Computed values

Compound	Space group	System	Functional	Remark	Mean phonon-defect scattering rate from the mass change alone (2 THz) [ns⁻¹]	Mean phonon-defect scattering rate from the mass change alone (3 THz) [ns⁻¹]	Mean phonon-defect scattering rate from the mass change alone (4 THz) [ns⁻¹]	Mean phonon-defect scattering rate from the mass change alone (6 THz) [ns⁻¹]	Mean phonon-defect scattering rate from the mass change alone (8 THz) [ns⁻¹]	Mean phonon-defect scattering rate from the mass change alone (12 THz) [ns⁻¹]
4H-SiC	P63mc	Au on C's site, 4H polytype, hexagonal (h) C site, charge +3, no free-carrier scattering, 1e20 defects/cm³	HSE06 (partly with r²SCAN force constants) + T-matrix and Boltzmann transport	the same calculation in r2SCAN missed its lab check on dopants that give free carriers; from a small supercell, whose images affect the defect strongly	5.2	70	840	130	63	80